First-principles data

Formula	Space group	System	Functional	Result
tetragonal Nb<sub>2</sub>B	I4/mcm	(312)-oriented surface	DFT (r2SCAN)	work function 3.83 eV
tetragonal Ti<sub>4</sub>Co<sub>4</sub>Ge<sub>7</sub>	I4/mmm	(211)-oriented surface, without spin polarization	DFT (r2SCAN)	surface energy 1.76 J/m2
monoclinic Ca<sub>3</sub>Al<sub>2</sub>N<sub>4</sub>	C2/c	-	DFT (r2SCAN)	bulk modulus 121 GPa
rhombohedral Ti<sub>5</sub>CN<sub>4</sub>	R-3m	(10-110)-oriented surface	DFT (r2SCAN)	adsorption energy of H by r2SCAN 0.16 eV; adsorption energy of OH by r2SCAN -1.039 eV; adsorption energy of H less that of OH by r2SCAN 1.20 eV
TiNbC2	R-3m	-	DFT (PBEsol)	shear modulus 212 GPa; Young's modulus 512 GPa
orthorhombic SrV<sub>6</sub>O<sub>11</sub>	Ama2	-	r2SCAN+U	density 4.95 g/cm³; energy above competing phases 6 meV/atom
C49 HfSi2	Cmcm	-	DFT (PBEsol)	formation energy -0.66 eV/atom
γ′-TiCo<sub>3</sub>	-	compare: mixture	DFT (PBEsol)	band gap in PBEsol 0.00 eV
orthorhombic Y<sub>2</sub>CuTe	Cmcm	-	r2SCAN+rVV10	formation energy -0.87 eV/atom
trigonal GaIr<sub>2</sub>O<sub>6</sub>	P321	neutral vacancy on the O sublattice (V<sub>O</sub>)	DFT (r2SCAN)	change of the net moment by a vacancy 1.77 μB
orthorhombic MnPd<sub>5</sub>	Cmmm	-	DFT (r2SCAN)	volume 14.9 Å³/atom
La2NbO5	C2/m	(100) surface	DFT (r2SCAN)	surface energy 1.10 J/m2